Crystal, Space group, Case, Theory, Remark, Result
diffusion of the pair of substitutional P and a vacancy on Al sites along the Σ3 (112)[1-10] symmetric tilt grain boundary in CsCl-type RhAl, -, -, PBEsol, not checked against measurements, "migration energy barrier in the [1-10] direction 2.07 eV; migration energy barrier in the [11-1] direction 2.33 eV; migration barrier along the easiest direction, referenced to bulk -0.28 eV; migration barrier in the easiest direction minus the bulk's, plus the segregation energy -0.52 eV"
NbSi2, P6222, "Re migration by the vacancy mechanism, on Nb's site, paired with a vacancy of Nb", optB86b-vdW on r²SCAN geometries, not checked against measurements; activation energies built on it missed their lab check, "diffusion barrier along [001] 5.11 eV; upper-bound activation energy for migration in three dimensions 5.26 eV; highest saddle-point energy for solute jumps, relative to the most stable solute–vacancy pair 5.04 eV"
NiSi2 (nickel disilicide), Fm-3m, "Na diffusing by the vacancy mechanism, occupying the Si lattice site, associated with a missing Si atom", r2SCAN, not checked against measurements; activation energies built on it missed their lab check, "migration barrier in all three dimensions 1.48 eV; highest saddle-point energy for solute jumps, relative to the most stable solute–vacancy pair 1.48 eV"
MgO (magnesia), Fm-3m, "Ar_i diffusion, path: the lowest for long-range travel, charge 0", HSE06, not checked against measurements, diffusion barrier 0.47 eV
RuTi, Pm-3m, "Hf diffusing by the vacancy mechanism, starting from an Hf_Ru–V_Ru pair, whose minimum-energy arrangement puts Hf on the Ti sublattice", r2SCAN, not checked against measurements; a structure wasn't relaxed in its final electronic state; an upper bound; activation energies built on it missed their lab check, "migration barrier in all three dimensions 4.59 eV; highest saddle-point energy for solute jumps, relative to the most stable solute–vacancy pair 1.84 eV"
HfC (hafnium monocarbide), Fm-3m, Cr_i diffusion, PBEsol on r²SCAN geometries, not checked against measurements, "migration barrier in all three dimensions 1.27 eV; solution energy at the highest saddle point, relative to bulk Cr 8.29 eV"
Ta4N5, I4/m, Sc_i diffusion, r2SCAN, not checked against measurements; a lower path may be missing, "diffusion barrier along [001] 5.05 eV; upper-bound activation energy for migration in three dimensions 5.27 eV; solution energy at the highest saddle point, relative to bulk Sc 3.40 eV"
Ta2AlC, P6_3/mmc, "Os diffusing by the vacancy mechanism, occupying the Al lattice site, associated with a missing Al atom", optB86b-vdW on r²SCAN geometries, not checked against measurements; activation energies built on it missed their lab check, "migration barrier within the (001) plane 1.08 eV; highest saddle-point energy for solute jumps, relative to the most stable solute–vacancy pair 1.08 eV"
HfB2 (hafnium diboride), P6/mmm, Na_i diffusion, optB86b-vdW on r²SCAN geometries, not checked against measurements, migration barrier within the (001) plane 0.73 eV; migration barrier in all three dimensions 2.10 eV
diffusion of the pair of substitutional Ge and a vacancy on Al sites along the Σ3 (111)[1-10] symmetric tilt grain boundary in CsCl-type IrAl, -, -, RPBE, not checked against measurements, "migration energy barrier in the [1-10] direction 1.17 eV; migration energy barrier in the [11-2] direction 1.17 eV; migration barrier along the easiest direction, referenced to bulk -1.13 eV; migration barrier in the easiest direction minus the bulk's, plus the segregation energy -0.68 eV"
Si vacancy in the terminating Si layer of C11b MoSi2(112), -, surface atoms displaced to the lowest-energy structure found in the as-cut cell, PBEsol, the same calculation in r2SCAN missed its lab check on pure metals' adatoms; may depend on the cell's size; this form of the face wouldn't be stable in equilibrium, activation energy for migration along [11-1] 1.11 eV; migration energy barrier transverse to [11-1] 0.22 eV
TiSi (titanium monosilicide), Pnma, "Ag diffusing by the vacancy mechanism, on the Ti site, paired with a V_Ti, axes b < c < a", RPBE on r²SCAN geometries, not checked against measurements; activation energies built on it missed their lab check, "diffusion barrier along [010] 3.03 eV; upper-bound activation energy for migration in three dimensions 3.45 eV; highest saddle-point energy for solute jumps, relative to the most stable solute–vacancy pair 1.79 eV"